DFT results

With r²SCAN, we obtain for ZnMg₂Sc₂ (#139) an incompressibility of 56 GPa.